Calculations on Ag₂BeSiSe₂S₂ (C2, monoclinic) with HSE06 yield a computed energy band gap of 2.81 eV.